Computed values

As substituting for Si at the Σ9 (221)[1-10] symmetric tilt grain boundary in fluorite CoSi2, Si substitutional site, 2.8 Å off the boundary plane, 1 solute/1.27 nm² by DFT-r2SCAN (remark: not checked against measurements) -> segregation energy from a substitutional site in bulk CoSi2 (negative if bound) -0.05 eV
substitutional Ti on the Si site at the Si-terminated CoSi2(111)/Ta-terminated WC-type TaN(0001) coincidence interface, area per solute 0.86 nm², supercell with 7:12 surface cells, rotation angle 10.9°, in-plane strains in TaN of -2.2% and -2.2% by DFT-PBEsol (remark: not checked against measurements; an idealized interface, with no sites tried inside the TaN) -> segregation energy from a substitutional site in bulk CoSi2 (negative if bound) (most stable site) -0.57 eV